Computed values

We ran r²SCAN+rVV10 on C12H12AgN3O5 (No. 2) and found that its hole effective mass mh* at 7° from [010] is 39 mₑ.

We ran r²SCAN+U on MgSc2V2O8 (C2) and found that its electron effective mass at 2° from the c axis is 2.5 mₑ and its electron effective mass m* along a direction tilted 2° from the reciprocal axis a* is 42 mₑ.

When MgAs2 (No. 14) is calculated with r²SCAN+rVV10, the average atomic basin volume of magnesium from Bader analysis is 7.6 Å3 and the average atomic basin volume of arsenic from Bader analysis is 35.9 Å3.

When inverse spinel NiFe2O4 (Imma) is calculated with r²SCAN+U, the electron effective mass along the a axis is 1.1 mₑ, the me*[010] is 3.9 mₑ and the effective electron mass in the c direction is 38 mₑ.

When LaPd4Cu (No. 187) is calculated with r²SCAN, the average atomic basin volume of lanthanum from Bader analysis is 21.2 Å3, the average atomic basin volume of palladium from Bader analysis is 18.2 Å3 and the average atomic basin volume of copper from Bader analysis is 13.4 Å3.

We ran r²SCAN+rVV10 on BiSbCl6 (P1) and found that its calculated Eg (direct) is 3.06 eV and its calculated band gap including spin-orbit coupling is 2.17 eV.

When HoGaO3 (No. 62) is calculated with r²SCAN (remark: 4f levels left out), the E_hull is 27 meV per atom and the crystal density is 8.66 g cm⁻³.

We ran r²SCAN on Hf4InC2P (No. 187) and found that its modulus of rigidity is 109 GPa, its Young's modulus is 266 GPa, its Poisson's coefficient ν is 0.22, its crystal density is 11.2 g cm⁻³, its hydrostatic bulk modulus is 157 GPa and its elastic anisotropy (universal index) is 0.01.